- HfZrO₄ (#7), Y-on-Zr substitution neighboring an O vacancy, polar orthorhombic phase, Hf and Zr in alternate (001) planes, charge 0, spin 1/2, on the O site with 1 Hf and 2 Zr at a mean 2.11 Å, about C1 symmetry, nucleus: Y with 7 O at 2.20 to 3.00 Å, part of the defect, 3.82 Å from the atom with the most spin: DD-PBE0 on HSE06 geometries net spin on the atom (in its Voronoi cell) 0.199 electrons
- baddeleyite (ZrO₂), Si-on-Zr substitution neighboring an Y-on-Zr substitution, charge 0, spin 1/2, about C1 symmetry, nucleus: Y with 7 O at 2.14 to 2.39 Å, part of the defect, 4.01 Å from the atom with the most spin: PBEsol on HSE06 geometries (remark: a lower, rearranged state exists) net spin on the atom (in its Voronoi cell) 0.000 electrons
- monoclinic HfO₂, F-on-O substitution neighboring a La-on-Hf substitution, charge +1, spin 1/2, on the O site with 3 Hf at a mean 2.08 Å, about C1 symmetry, nucleus: La with 6 O at 2.28 to 2.43 Å and 1 F at 2.32 Å, part of the defect, 2.35 Å from the atom with the most spin: r2SCAN on HSE06 geometries net spin on the atom (in its Voronoi cell) 0.026 electrons
- c-Si, substitutional Bi atom neighboring a single vacancy, charge 0, spin 1/2, about Cs symmetry, nucleus: Si with 3 Si at 2.34 to 2.36 Å, with the most spin, mean of 2 alike: PBEsol on HSE06 geometries (remark: the ground state is unsure; may be spin-contaminated) net spin on the atom (in its Voronoi cell) 0.263 electrons